Simulation summary

crystal & space group & case & functional & remark & substitution energy [eV] \\
\hline
Cu$_2$CrGaO$_4$ & C2/m & nickel on the copper site, site fraction 1/8 & hybrid DFT (HSE06) & doubtful: it includes the strain energy of another functional's geometry & 0.01 \\
Sc5Ti3N8 & R-3m & Ta substituting for Sc (site 3 of 3), 1 in 10 & PET-MAD-S 1.6 (machine-learned potential) & - & 1.93 \\
ScZrP$_2$ & R$\bar{3}$m & tantalum on the zirconium site, site fraction 1/7 & r2SCAN+SOC & doubtful: it includes the strain energy of another functional's geometry & 2.02 \\
RbScSe2O6 & P63mc & Cl substituting for O (4-fold site), 1 in 24 & r2SCAN+rVV10 & doubtful: it includes the strain energy of another functional's geometry & 1.70 \\
Pd$_3$Se$_2$ & R3 & sulfur on the selenium site, site fraction 1/14 & DFT (r2SCAN) & - & 0.09 \\
La$_2$CrAl$_3$ & P6$_3$/mmc & manganese on the chromium site, site fraction 1/6 & hybrid DFT (HSE06) & doubtful: it includes the strain energy of another functional's geometry & -0.21 \\
Y2Co3ZnGe4 & C222 & Sc substituting for Y, 1 in 6 & PET-OMat-S (machine-learned potential) & - & 0.59 \\
Pd3Ni & I4/mmm & Co substituting for Ni, 1 in 8 & PET-OMat-S (machine-learned potential) & - & 0.00 \\